Computed values

Hg₂GeTe₄ in I4̄; vdW-DF3-opt1; formation energy: -0.1 eV/atom
ordered Cd₁.₅Zn₀.₅CuO₃ in C2; vdW-DF2; magnetic moment: 0.1 μB/atom
AgAlSiTe4 in I-4; PET-MAD-S 1.6+D3(BJ) (machine-learned potential) (remark: without LO-TO splitting); highest zone-center phonon: 360 cm-1
ZrGeO₄ in I4₁/amd; r2SCAN; shear modulus (Hill average): 90.41 GPa; Young's modulus (Hill average): 237.5 GPa; elastic constant C11: 372.9 GPa; elastic constant C12: 82.89 GPa; elastic constant C13: 145.5 GPa; elastic constant C33: 440.7 GPa